First-principles data

At the r²SCAN level, the (001) surface of rock-salt ThN (space group Fm-3m) (5.1 Å film) shows a surface energy γ of 1.29 J/m².